rev-vdW-DF2 run on bond-breaking step that turns adsorbed AlCl2I into adsorbed AlClI plus chlorine adatom on Al/Sc-terminated Al3Sc(111) finished: d(Al–Cl) at the transition state for the bond being cleaved = 2.82 Å, magnitude of the TS imaginary frequency with the slab atoms held fixed = 78 cm⁻¹, net Bader charge of the adsorbate at the transition state = -1.26 e, ZPE correction to the forward barrier = -0.02 eV